{"compound": "Mo1 S2 Se2 W1", "space_group": "P6̄m2", "system": "neutral S-on-Mo antisite defect, 24-atom host supercell", "method": "PBE0", "remark": "doubtful: the step to a band edge, which was taken from another method's bands, may not hold here", "calculated ε(lowest unoccupied) − ε(highest occupied) [eV]": 0.000}
{"compound": "Zn₃P₂ (zinc phosphide)", "space_group": "Ia3̄", "system": "Sn on the P site (site 1 of 2), 1 out of 16", "method": "GGA-PBEsol", "calculated ε(lowest unoccupied) − ε(highest occupied) [eV]": 0.000}